Calculated properties

crystal; space group; case; functional; remark; result
ordered Hf0.5Zr0.5O2; Pc, no. 7; point defect W_Hf, an ordered alloy, in its lowest form at each charge; DD-r2SCAN; not checked against measurements; "transition level above valence band (+1/0) 3.72 eV; pressure coefficient of the transition level's height above the valence band (+1/0) 14 meV/GPa; pressure coefficient of the transition level's depth below the conduction band (+1/0) 0 meV/GPa"
interstitial H inside the layer in free-standing monolayer 1T-ZrS2; -; -; r2SCAN+rVV10 + SOC; "the same atoms are lower as another defect; such values missed their lab check"; "transition level above valence band (+1/-1) 0.97 eV; transition level below conduction band (+1/-1) 0.52 eV; transition level relative to the vacuum level (+1/-1) -5.78 eV"
Os_W in free-standing monolayer 2H-WSe2; -; -; dielectric-dependent range-separated hybrid r2SCAN; such values missed their lab check; "transition level above valence band (+2/+1) 0.21 eV; transition level below conduction band (+2/+1) 2.36 eV; transition level relative to the vacuum level (+2/+1) -5.55 eV; transition level above valence band (+1/0) 1.01 eV; transition level below conduction band (+1/0) 1.57 eV; transition level relative to the vacuum level (+1/0) -4.76 eV"
4H-silicon carbide; P6_3mc, no. 186; point defect Cu_Si, on the hexagonal site of Si, net spin 3 μB at charge 0 and 2 μB at charge -1; HISS; this method missed its lab check; "transition level above valence band (0/-1) 1.52 eV; transition level below conduction band (0/-1) 2.16 eV"
tetragonal perovskite barium titanate; -; point defect La_Ba; r2SCAN with HSE06 band edges + a hydrogenic model with r2SCAN's band mass; "the perfect host is probably unstable at 0 K; less sure for a partly filled d or f shell; the host's gap is unsure; this method missed its lab check"; "transition level above valence band (+1/0) 3.31 eV; transition level below conduction band (+1/0) 0.00 eV"
beta-silicon nitride; P6_3/m, no. 176; B_Si–P_Si pair, in its lowest form at each charge; r2SCAN; "the pair may not be bound; its two charges lie on unlike sites or axes; not checked against measurements"; "transition level above valence band (0/-2) 3.73 eV; pressure coefficient of the transition level's height above the valence band (0/-2) 18 meV/GPa; pressure coefficient of the transition level's depth below the conduction band (0/-2) -3 meV/GPa"
cubic Sc2O3; Ia-3; interstitial H; r2SCAN with HSE06 band edges; "a lower state may be missing; the host's gap may be too narrow"; "transition level above valence band (+1/-1) 3.62 eV; transition level below conduction band (+1/-1) 2.07 eV"
AlAs (aluminum arsenide); -; point defect Sb_Al; HSE06; -; "transition level above valence band (+2/+1) 0.96 eV; transition level below conduction band (+2/+1) 1.13 eV; transition level above valence band (+1/0) 1.39 eV; transition level below conduction band (+1/0) 0.70 eV"
ZnInGaO4; R3m; F on O's site, on the 3a site with 1 Ga + 3 Zn neighbours at a mean 1.98 Å; HSE06 + a hydrogenic model with r2SCAN's band mass; "the host's gap may be too narrow; this method missed its lab check"; "transition level above valence band (+1/0) 3.01 eV; transition level below conduction band (+1/0) 0.03 eV"
in-plane P_S + V_S pair in a suspended 2H-MoS2 monolayer; -; -; r2SCAN+rVV10; such values missed their lab check; "transition level above valence band (-1/-2) 2.45 eV; transition level below conduction band (-1/-2) -0.68 eV; transition level relative to the vacuum level (-1/-2) -3.71 eV"
single gold atom adsorbed on a suspended SnO monolayer; -; -; HSE06; "the defect holds the carrier little better than the perfect sheet does; such values missed their lab check"; "transition level above valence band (+2/+1) -0.47 eV; transition level below conduction band (+2/+1) 4.46 eV; transition level relative to the vacuum level (+2/+1) -6.57 eV; transition level above valence band (-1/-2) 4.45 eV; transition level below conduction band (-1/-2) -0.46 eV; transition level relative to the vacuum level (-1/-2) -1.65 eV"
Mo-site Nb in free-standing MoSi2N4 single layer; -; -; HSE06; such values missed their lab check; "transition level above valence band (0/-1) 0.56 eV; transition level below conduction band (0/-1) 1.72 eV; transition level relative to the vacuum level (0/-1) -5.23 eV"
GaN (gallium nitride); -; point defect C_i; DD-RSH-CAM; "a lower state may be missing; this method missed its lab check"; "transition level above valence band (0/-1) 3.47 eV; transition level below conduction band (0/-1) 0.17 eV"
B4C; Cm; interstitial As; HSE06; "a lower state may be missing; a charge may not be stable; the host's gap may be too narrow; the guest may have taken a host atom's site; this method missed its lab check"; "transition level above valence band (+3/+1) 0.24 eV; transition level below conduction band (+3/+1) 3.56 eV"
ordered PbZr0.5Ti0.5O3; R3m, no. 160; point defect W_Pb, on the 3a site with 9 O neighbours at a mean 2.77 Å; DD-RSH-CAM; "spin-orbit coupling matters here, and is left out; less sure for a partly filled d or f shell"; "transition level above valence band (+2/0) 3.16 eV; transition level below conduction band (+2/0) 1.23 eV; transition level above valence band (0/-3) 3.27 eV; transition level below conduction band (0/-3) 1.11 eV; transition level above valence band (-3/-4) 4.03 eV; transition level below conduction band (-3/-4) 0.36 eV"
α-quartz silica; P3_221, no. 154; point defect N_O, net spin 2 μB at charge +1 and 1 μB at charge 0; r2SCAN; this method missed its lab check; "transition level above valence band (+1/0) 0.53 eV; transition level below conduction band (+1/0) 6.08 eV"
an extra Ru atom in amorphous SiBCN with 8% H; -; mean over cells' lowest sites; HSE06 on r2SCAN geometries; "not checked against measurements; the glass is a bond-switching model; the guest binds to a flaw of the glass in some cells"; transition level above valence band (0/-1) 2.61 eV
Ga_Sn defect in a free-standing 1T-SnSe2 monolayer; -; -; HSE06; such values missed their lab check; "transition level above valence band (+1/-1) 0.81 eV; transition level below conduction band (+1/-1) 0.71 eV; transition level relative to the vacuum level (+1/-1) -5.77 eV"
zinc blende boron phosphide; -; point defect Sn_B; r2SCAN with HSE06 band edges + a hydrogenic model with r2SCAN's band mass; this method missed its lab check; "transition level above valence band (+1/0) 1.91 eV; transition level below conduction band (+1/0) 0.06 eV"
MgAl2O4 spinel; Fd-3m; Hf on Al's site; HSE06; "spin-orbit coupling matters here, and is left out; less sure for a partly filled d or f shell; a lower state may be missing; the host's gap may be too narrow; this method missed its lab check"; "transition level above valence band (+1/0) 6.30 eV; transition level below conduction band (+1/0) 0.88 eV; transition level above valence band (0/-1) 6.96 eV; transition level below conduction band (0/-1) 0.22 eV"
α-Al2O3; R-3c; vacancy of Al next to a vacancy of O, in its lowest form at each charge; HSE06; not checked against measurements; "transition level above valence band (0/-1) 1.64 eV; pressure coefficient of the transition level's height above the valence band (0/-1) 3 meV/GPa; pressure coefficient of the transition level's depth below the conduction band (0/-1) 49 meV/GPa"
monoclinic hafnium oxide; P2_1/c, no. 14; point defect Ir_i, in its lowest form at each charge; DD-r2SCAN; not checked against measurements; "transition level above valence band (+1/-1) 4.78 eV; pressure coefficient of the transition level's height above the valence band (+1/-1) -2 meV/GPa; pressure coefficient of the transition level's depth below the conduction band (+1/-1) 10 meV/GPa"
ordered Sc0.125Al0.875N; Cm, no. 8; point defect Mo_Al, an ordered alloy, on the 2a site with 4 N neighbours at a mean 1.91 Å; G0W0 from r2SCAN + r2SCAN relaxation energies; "less sure for a partly filled d or f shell; an unsure finite-size correction; the host's gap may be too narrow; not converged with the cell's size; not checked against measurements"; transition level above valence band (+3/+2) 1.37 eV
α-TeO2; P41212; interstitial F; r2SCAN with HSE06 band edges; "a lower state may be missing; the host's gap may be too narrow; the carriers probably lie mostly on the host's atoms"; "transition level above valence band (+1/-1) 1.46 eV; transition level below conduction band (+1/-1) 2.70 eV"
Ta_Mo-V_Te defect pair in a free-standing 2H-MoTe2 monolayer; -; -; dielectric-dependent range-separated hybrid r2SCAN; "the defect holds the carrier little better than the perfect sheet does; such values missed their lab check"; "transition level above valence band (-1/-2) 2.03 eV; transition level below conduction band (-1/-2) -0.13 eV; transition level relative to the vacuum level (-1/-2) -3.36 eV"
CuAu-ordered Ga0.5Al0.5As; P-4m2, no. 115; point defect Zn_Al, an ordered alloy; r2SCAN with HSE06 band edges + a hydrogenic model with r2SCAN's band mass; this method missed its lab check; "transition level above valence band (0/-1) 0.04 eV; transition level below conduction band (0/-1) 1.81 eV"
Si2ON2; Cmc21; Fe on Si's site; r2SCAN with HSE06 band edges; "less sure for a partly filled d or f shell; the host's gap may be too narrow; this method missed its lab check"; "transition level above valence band (+1/0) 0.84 eV; transition level below conduction band (+1/0) 5.78 eV; transition level above valence band (0/-1) 1.74 eV; transition level below conduction band (0/-1) 4.88 eV"
YAG garnet; -; point defect Na_i; DD-RSH-CAM; "a lower state may be missing; the carriers may be the host's own; the host's gap may be too wide; this method missed its lab check"; "transition level above valence band (+1/0) 7.27 eV; transition level below conduction band (+1/0) 0.82 eV"
2H-tungsten disulfide; P6_3/mmc, no. 194; point defect Fe_W; HSE06; "less sure for a partly filled d or f shell; this method missed its lab check"; "transition level above valence band (0/-1) 0.48 eV; transition level below conduction band (0/-1) 1.11 eV; transition level above valence band (-1/-2) 1.13 eV; transition level below conduction band (-1/-2) 0.46 eV"
cubic diamond (carbon); -; point defect Te_C; DD-RSH-CAM; -; "transition level above valence band (+2/+1) 3.32 eV; transition level below conduction band (+2/+1) 2.23 eV"
AlN (aluminum nitride); -; Si_Al–V_N pair, in its lowest form at each charge; DD-r2SCAN; not checked against measurements; "transition level above valence band (0/-1) 5.27 eV; pressure coefficient of the transition level's height above the valence band (0/-1) 8 meV/GPa; pressure coefficient of the transition level's depth below the conduction band (0/-1) 36 meV/GPa"
Pt_Mo in free-standing monolayer 2H-MoSe2; -; -; HSE06; "the defect holds the carrier little better than the perfect sheet does; such values missed their lab check"; "transition level above valence band (-1/-2) 2.12 eV; transition level below conduction band (-1/-2) -0.14 eV; transition level relative to the vacuum level (-1/-2) -3.60 eV"